We ran PBE0-D3(BJ) on the gas-phase reaction AsMe2(OEt) → AsMe2 + OEt (remark: not checked against measurements) and found that its bond dissociation enthalpy at 298 K is 281.1 kJ/mol and its entropy of reaction at 298 K and 1 bar is 187 J/(mol K).
When the Cr–Kr pair (neutral atoms, isolated) (lowest electronic state identified) is calculated with scalar-relativistic r2SCAN, the highest occupied molecular orbital energy at a separation of 0.6 Å is -4.45 eV, the highest occupied molecular orbital energy at a separation of 0.7 Å is -4.39 eV, the highest occupied molecular orbital energy at a separation of 0.8 Å is -4.56 eV, the highest occupied molecular orbital energy at a separation of 0.9 Å is -4.54 eV, the highest occupied molecular orbital energy at a separation of 1 Å is -4.24 eV and the highest occupied molecular orbital energy at a separation of 1.1 Å is -4.55 eV.
When an O atom (bonded to 1 Ga and 2 Zn; 3.97 Å from the defect) at an O vacancy (charge 0; the missing O was bonded to 4 Zn; nearest metals Zn at 1.5 Å, Zn at 1.8 Å, Zn at 1.9 Å, Zn at 2.8 Å and Zn at 3.3 Å) in amorphous In-Ga-Zn oxide (In:Ga:Zn = 1:1:4) is calculated with r²SCAN (remark: such values missed their lab check; a learned potential made the glass), the ¹⁷O quadrupolar coupling constant C_Q is 4.26 MHz and the EFG asymmetry parameter η is 0.39.
When a single Rh adatom on β-Si3N4(10-10) with 4.5 NH2 and 4.5 NH per nm² (unreacted with the surface) is calculated with r2SCAN+rVV10 (remark: this method missed its lab check; an atom lies within the surface), the adatom adsorption energy vs. free atom, sign chosen so that positive means bound is 2.02 eV.